Simulation summary

[PBE0-D3(BJ)//ωB97X-D3(BJ)] Cl⁻ production by DEA to gas-phase BHFCl with BHF as the neutral fragment (remark: not checked against measurements): thermochemical threshold at 0 K = 1.74 eV
[DFT-HSE06] Si on Ga's site near the interface of Si3N4 on the polar faces of GaN, 5.9 Å into the GaN from interface 1, the Ga face, (0001), of GaN against Si3N4, at a site bonded to 4 N (remark: one site in one model): net spin magnetic moment in charge state +1 = 0.00 μ_B, minimum bond length at the Si atom (Si–N bond), charge state +1 = 1.779 Å, IAO charge on the silicon atom (q = +1) = 1.44 e
[RPBE//rev-vdW-DF2] surface step CH2CH* + O* → C2H2* + OH* on the (111) face of rhodium (remark: not checked against measurements): ΔE_r (each adsorbed species calculated separately) = -0.05 eV
[RPA@PBEsol//r2SCAN+rVV10] H2S on unpassivated, bare W(110), coverage 0.88 per nm², intact (remark: not checked against measurements; at best metastable, as a reacted form is lower in r2SCAN+rVV10): adsorption energy, negative when adsorption is favourable = -1.03 eV
[RPBE] Ir2P in Fm-3m, cubic (remark: not checked against measurements; the lattice has imaginary phonons at 295 K in one or more functionals): Fermi surface area (both spin channels included) = 32.5 Å⁻², average Fermi velocity = 10.9 ×10⁵ m/s, electronic density of states at the Fermi energy, N(E_F) = 0.277 states/(eV atom)
[DFT-HSE06] wurtzite GaN, point defect V_Ga, charge 0, spin 3/2, about C3v symmetry, nucleus: Ga with 4 N at 1.95 to 1.96 Å, 3.56 Å from the atom with the most spin, mean of 3 alike (remark: the isotropic part lacks core polarization): ⁶⁹Ga principal hyperfine coupling constant (smallest in magnitude) = -2.04 MHz, intermediate-magnitude principal value of the ⁶⁹Ga hyperfine tensor = -2.49 MHz, ⁶⁹Ga principal hyperfine coupling constant (largest in magnitude) = -2.59 MHz
[rev-vdW-DF2//r2SCAN+rVV10] clean Si(001)-(2×1) surface, reaction SiHCl(g) → SiHCl* (addition to dangling bonds; the Si atom bridges the two sites) at neighbouring atoms of two dimers in one row (bare Ge and bare Ge), 2.36 nm² cell (remark: not checked against measurements; a state with two lone dangling bonds may have a lower, spin-polarized form): overall reaction energy, from the separated reactants to the product = -2.25 eV
[r2SCAN molecular dynamics] Ge in Fd-3m, cubic, recoiling Ge atom, bonded to 4 Ge, 144-atom cell at 0 K, kicked along [0.69 1 -0.38], 54° from pointing at a bonded neighbour, on a line that passes 1.3 Å from the Ge atom 4.5 Å ahead, one trajectory after a recoil of 27.1 eV: PE at 669.98 fs, referenced to the perfect lattice = 12.49 eV
[DFT-r2SCAN] TaAs in I41md, tetragonal, free-standing 0.67 nm thick (112) film, 6 atomic layers, unlike faces with the top one Ta-terminated, 300 K, current along [1-10], by projection on atomic spheres (remark: magnetic here, unlike the bulk, perhaps spuriously; functionals differ widely on its moments; very sensitive to the Fermi level): ballistic conductance projected onto layer 1 from the top (Ta), normalised to the total = 35.3 %, ballistic conductance projected onto layer 2 from the top (As), normalised to the total = 4.4 %, ballistic conductance projected onto layer 3 from the top (Ta), normalised to the total = 23.0 %, ballistic conductance projected onto layer 4 from the top (As), normalised to the total = 3.3 %, ballistic conductance projected onto layer 5 from the top (Ta), normalised to the total = 28.8 %, ballistic conductance projected onto layer 6 from the top (As), normalised to the total = 5.2 %
[LAK on r2SCAN geometries] amorphous In-Ga-Zn oxide (In:Ga:Zn = 2:1:2), Zn atom (neighbours O at 1.91, 1.94 and 2.04 Å; nearest metal Ga at 3.01 Å; 1.86 Å from the defect) at an O vacancy (charge +1; the missing O was bonded to 1 In, 1 Ga and 1 Zn; nearest metals Ga at 1.8 Å, Zn at 1.9 Å, In at 2.4 Å, Zn at 3.3 Å and Zn at 3.4 Å) (remark: a learned potential made the glass; this form is never the stable one in HSE06): s-orbital spin population in the atom's PAW sphere = 0.043 electrons, p spin population ρ_p inside the atom's PAW sphere = 0.050 electrons, d-orbital spin population in the atom's PAW sphere = 0.008 electrons
[r2SCAN+rVV10//rev-vdW-DF2] Mo(HBr)(NH)* dissociation to Mo(NH)* + HBr* on β-Mo2N(001) (Mo/N termination) (remark: this method puts whole depositions too far uphill; the program warned about an electronic state): ΔE_r (each adsorbed species calculated separately) = 0.25 eV
[DFT (LDA)] a 5-layer stack of MoS2 in AbA BcB CbC BcB CbC stacking, sites lettered from the bottom, anions in capitals (remark: not checked against measurements; the LDA lacks long-range dispersion): binding energy per interface between layers = 12.80 meV Å⁻²
[RPBE on r2SCAN+rVV10 geometries] Pd adatom on free-standing graphene with a F-passivated six-atom pore (one ring missing), one F on each of the 6 rim atoms (remark: not checked against measurements): permeation barrier across the sheet, referenced to the landing site = 1.86 eV
[r2SCAN+rVV10] zinc blende GaN co-doped with 4.17% Ca and 4.17% Hf on the cation sites, stress-free, one quasi-random Ga44Ca2Hf2N48 cell (remark: not checked against measurements): cell parameter a = 4.538 Å
[rev-vdW-DF2] the reaction Al(CH3)* → Al* + CH3* on Al-terminated Al3Ta(110): TS Al···C distance (bond cleavage) = 2.16 Å, rigid-slab imaginary frequency at the first-order saddle point, given as a positive number = 106 cm-1, q_Bader(ads) at the TS = -0.34 e, ΔE_ZPE‡ for the forward reaction = -0.03 eV
[r2SCAN+rVV10] methylated amorphous SiO2 (a model of SiOCH), with 2.8 Si-CH3 and 1.4 OH per nm², reaction O-H* + HfCl4 → O-HfCl3* + HCl, 1.45 nm² cell (remark: one patch of a glass that a learned potential made; the slab may have a lower form): Bader partial charge on the reacting O atom in the transition-state structure = -1.47 e, Bader partial charge on the reacting H atom in the transition-state structure = 0.49 e, Bader partial charge on the reacting Hf atom in the transition-state structure = 2.49 e, Bader partial charge on the reacting Cl atom in the transition-state structure = -0.54 e
[PBEsol on r2SCAN geometries] Mo(110)/a-Al2O3/Mo(110) stack with 6.2 extra O atoms per nm², Mo vacancy (0.3 Å outside the electrode's outer plane; nearest its centre are O at 2.5 Å, O at 2.5 Å and O at 2.6 Å) in a stack (remark: atoms' shifts narrowly missed their lab check; one small model of the interface; the stack has a lower, rebuilt form): change in O 1s binding energy on introducing the defect (initial-state model, single atom, lower in value of 2 kinds of site 2.5 Å from the defect centre) = -1.17 eV, defect-induced chemical shift of the oxygen 1s binding energy (initial state, one atom, higher-valued of 2 environments at 2.5 Å from the defect centre) = -0.76 eV, initial-state O 1s BE with the defect minus that without it, for one atom 2.6 Å from the defect center = -0.27 eV, initial-state Mo 3d BE with the defect minus that without it, for one atom 2.6 Å from the defect center = 0.07 eV, change in Mo 3d binding energy on introducing the defect (initial-state model, single atom, lower in value of 2 kinds of site 2.8 Å from the defect centre) = -0.09 eV, defect-induced chemical shift of the molybdenum 3d binding energy (initial state, one atom, higher-valued of 2 environments at 2.8 Å from the defect centre) = 0.18 eV
[transition-state theory with Eckart tunneling on PBE0-D3(BJ)//ωB97X-D3(BJ)] gas-phase conversion of HfI4 to Hf(CH3O)I3 via protonolysis by CH3OH with release of HI (remark: the same calculation in ωB97M-V missed its lab check on rates): log₁₀ of the second-order rate constant (cm³ molecule⁻¹ s⁻¹) in the infinite-pressure limit at 100 °C = -14.3, log₁₀ of the second-order rate constant (cm³ molecule⁻¹ s⁻¹) in the infinite-pressure limit at 200 °C = -14.1, log₁₀ of the second-order rate constant (cm³ molecule⁻¹ s⁻¹) in the infinite-pressure limit at 300 °C = -14.0, log₁₀ of the second-order rate constant (cm³ molecule⁻¹ s⁻¹) in the infinite-pressure limit at 400 °C = -13.9
[r2SCAN on HSE06 geometries] monoclinic HfO2 in P21/c, monoclinic, (F_O + F_i) complex, charge +1, spin 1/2, on the O site with 3 Hf at a mean 2.08 Å, about C1 symmetry, nucleus: Hf with 7 O at 2.06 to 2.20 Å, 2.16 Å from the atom with the most spin (remark: a lower, rearranged state exists; the isotropic part lacks core polarization): A_iso(¹⁷⁷Hf) = -19.1 MHz, axial part (A∥ − A_iso)/2 of the ¹⁷⁷Hf hyperfine tensor = -0.77 MHz
[B3LYP-D4/C-PCM with no outer waters] aqueous [TeO2(OH)2]²⁻, seesaw, singlet: length of the terminal Te–oxo bond = 1.891 Å, Te–OH distance = 2.196 Å
[ωB97M-V//r2SCAN+rVV10] GaF3(01-12) surface at a six-coordinate site, reaction Ga* + F* + Hacac(g) → Ga(acac)* + HF(g) at a top Ga atom (originally bonded to 6 F), 2.01 nm² cell (remark: not checked against measurements): reaction energy of the ligand's uptake = -1.33 eV
[PBEsol on r2SCAN+rVV10 geometries] free-standing wurtzite (P6_3mc) ZnO(11-20) slab with 10 cation layers, with 2 H2O taken up on each face per 29 Å² cell (remark: not checked against measurements; sensitive to the arrangement of H): absolute electrostatic potential energy difference between the vacuum regions on either side of the slab = 0.02 eV
[r2SCAN+rVV10] CO2 adsorbed on 4H-SiC(0001), with one H on each top Si atom, coverage 1.02 per nm², intact: E_def(surface) = 0.00 eV, adsorbate deformation energy = 0.00 eV, adsorbate-slab interaction energy, excluding deformation energies = -0.13 eV, non-local van der Waals contribution to the adsorption energy = -0.10 eV, ΔZPE_ads = 0.01 eV, top harmonic vibrational wavenumber of the adsorbate = 2407 cm-1
[ωB97M-V//ωB97X-D3(BJ)] F⁻ production by DEA to gas-phase TiFCl3 with TiCl3 as the neutral fragment (remark: not checked against measurements): thermochemical threshold at 0 K = 1.93 eV
[r2SCAN+rVV10] N in place of O at the 180° domain wall on (010) in polar orthorhombic (Pca21) HfO2, with the tetragonal pattern kept and the polar layers in register, at -1% biaxial strain across the polar axis, charge -1, defect at (0.25, 0.25, 0.25) of the non-polar parent's cell, 4-fold O site, one defect per 53 Å² of wall (remark: not checked against measurements; uncorrected for its images' field, which can attract the wall): E_b to the domain wall (positive if attractive) = 0.006 eV, absolute value of the defect energy difference between the two domains = 0.000 eV
[harmonic transition-state theory on RPBE//rev-vdW-DF2] O-transfer step from adsorbed MoO2Br to the Mo(321) surface, MoO2Br* → MoOBr* + O* (remark: no saddle was found on the path): log10(k_f/s⁻¹) at 200 °C = 7.7, log10(k_f/s⁻¹) at 300 °C = 8.8, log10(k_f/s⁻¹) at 400 °C = 9.5, lg(k_rev/s⁻¹) at 300 °C, site-normalised, unit coverages = 3.9
[DFT-PBEsol] Co in Fm-3m, (100) surface, 15.6 Å slab, relaxed in the 1×1 cell, cut between atomic planes 1.73 Å apart: E_vac − E_F = 4.78 eV [experiment: Co (fcc, Fm-3m): work function = 5 eV]
[DFT-r2SCAN] Ga-doped 4H-SiC (P6₃mc, 1.3×10²¹ cm⁻³, 2.78% of C sites substituted), periodic array of neutral dopants, site beside 4 Si (hexagonal), at the undoped r2SCAN lattice, site symmetry 3m, no spin-orbit coupling (remark: not checked against measurements; another form is close in energy, and other methods may prefer it; the valence band edge is ill-defined): calculated mean energy of the majority-spin Ga p level in the gap (above the valence band edge) = 0.71 eV, calculated bottom of the majority-spin Ga p level in the gap (above the valence band edge) = 0.12 eV, calculated top of the majority-spin Ga p level in the gap (above the valence band edge) = 1.28 eV, electron filling of the majority-spin gallium p level in the bandgap = 98 %, share on Ga of the majority-spin Ga p level in the gap = 30 %
[r2SCAN-D4//ωB97X-D3(BJ)] the gas-phase dissociative electron attachment e⁻ + IrO2(OH) → IrO(OH)⁻ + O (remark: not checked against measurements): thermochemical threshold at 0 K = 3.10 eV
[HISS] interstitial H near the interface of nitrided SiO2 on 4H-SiC(11-20), 1.5 Å into the 4H-SiC from interface 2, bonded to 1 N at charge +1, bonded to 2 Si at charge -1 (remark: one site in one model; its depth differs with its charge; the same calculation in HSE06 missed its lab check): trap energy E_T − E_V for the +1/-1 transition, with E_V of 4H-SiC = 2.43 eV
[PBEsol + transition-state theory with r2SCAN vibrations] aluminum adatom on the L1_2-type Al3Li(110) face terminated by both aluminum and lithium, top atoms shifted to the lowest form found in the cut's own cell (remark: the same calculation in r2SCAN missed its lab check on pure metals' adatoms; its lowest form is Al on Li's site plus Li adatom; this form of the face wouldn't be stable in equilibrium): log10 of the in-plane defect diffusivity perpendicular to [001] in cm²/s at 300 °C = -6.2, log10 of the surface-layer thickness–diffusivity product for mass transport (δD, cm^3 s^-1), 100 °C, across [001], at exact stoichiometry = -20.8, log10 of the surface-layer thickness–diffusivity product for mass transport (δD, cm^3 s^-1), 300 °C, across [001], at exact stoichiometry = -16.7, log10 of the surface-layer thickness–diffusivity product for mass transport (δD, cm^3 s^-1), 400 °C, across [001], at exact stoichiometry = -15.5
[r2SCAN+rVV10] w-Zn0.67Mg0.33O with 2.08% Ti and 2.08% compensating vacancies on the cation sublattice, stress-free, one quasi-random Zn30Mg16TiO48 cell, single domain: clamped-ion piezoelectric constant e33 = -0.47 C/m², e33, ionic part = 1.96 C/m², clamped-ion elastic stiffness C33 = 284 GPa